First-principles data

Calculations on Ti5Nb2Mo4 (P-1) with r2SCAN meta-GGA yield an occupation n_3d per Ti atom of 2.9, an occupied Ti 3d band center relative to the Fermi level of -1.25 eV, an occupation n_4d per Nb atom of 4.4, an occupied Nb 4d band center relative to the Fermi level of -1.90 eV, an occupation n_4d per Mo atom of 5.3 and an occupied Mo 4d band center relative to the Fermi level of -2.13 eV.